{"compound": "Co6PdRu", "space_group": "No. 25", "method": "PBEsol", "DOS within ~0.2 eV of EF [states/eV per atom]": 1.124, "near-EF spin polarization [%]": -21.61, "max. atomic spin moment ms [Bohr magnetons]": 1.657}
{"compound": "Ta3Mo5", "space_group": "No. 155", "method": "LDA", "DOS within ~0.2 eV of EF [states/eV per atom]": 0.839}
{"compound": "Zr3S4Te2", "space_group": "No. 164", "method": "MS-PBEl", "DOS within ~0.2 eV of EF [states/eV per atom]": 0.237}
{"compound": "GaNbCN", "space_group": "No. 187", "method": "vdW-DF3-opt2", "DOS within ~0.2 eV of EF [states/eV per atom]": 0.565}